DFT results

crystal & space group & functional & double refraction & refractive index \\
\hline
HgZnSiTe$_{4}$ & No. 82 & r2SCAN, of the electrons alone, at long wavelengths & 0.061 & 3.161 \\
TlBi(IO$_{3}$)$_{4}$ & No. 18 & r2SCAN, of the electrons alone, at long wavelengths & 0.027 & 2.182 \\